First-principles data

When HgCdTe₂ (I4̄2d) is calculated with r2SCAN meta-GGA, the formation energy is -0.4 eV/atom.
We ran r2SCAN meta-GGA on MgS2 (Pa-3) and found that its formation energy is -1.1 eV/atom.
When LiNiCr(PO₄)₂ (Pmma) is calculated with r2SCAN+U, the formation energy is -2.3 eV/atom.
When Li3MgZrNb3W4O24 (P2) is calculated with r2SCAN meta-GGA, the formation energy is -2.7 eV/atom.
When Li2BiSbSe2S2 (R-3m) is calculated with optB88-vdW, the formation energy is -0.8 eV/atom.
When CaThNb₂O₈ (C2) is calculated with r2SCAN meta-GGA, the formation energy is -3.4 eV/atom.
We ran r2SCAN meta-GGA on TiTaO4 (Cmm2) and found that its formation energy is -3.1 eV/atom.
When VF2 (Pmn21) is calculated with r2SCAN+U, the formation energy is -3.0 eV/atom.
We ran r2SCAN+rVV10 on KSe₃ (C2) and found that its formation energy is -0.5 eV/atom.
When Cr₂O₃ (chromium(III) oxide) (Pbca) is calculated with r2SCAN+U, the formation energy is -2.4 eV/atom. Measurements on Cr2O3 (hexagonal, R-3c) find a formation enthalpy of -1128.4 kJ/mol (298 K).
We ran r2SCAN+rVV10 on (OF₂)(PF₅) (C2/m) and found that its formation energy is -1.9 eV/atom.
When Al2Ti2TaNbO12 (Cm) is calculated with r2SCAN meta-GGA, the formation energy is -3.2 eV/atom.